When an aluminum antisite on the indium site in AlInN2 (I-42d) (atomic chemical potentials pinned by the products of host decomposition) is calculated with r2SCAN with HSE06 band edges, the energy of formation for net charge +2 with the electron chemical potential at the VBM is 1.08 eV and the energy of formation for net charge 0 with the electron chemical potential at the VBM is 0.35 eV.
When CoDyC(101) (P4_2/mmc) (terminated by half a layer of Co over Dy) is calculated with DFT-r2SCAN, the displacement of surface cobalt atoms away from the middle of the slab is -0.58 Å.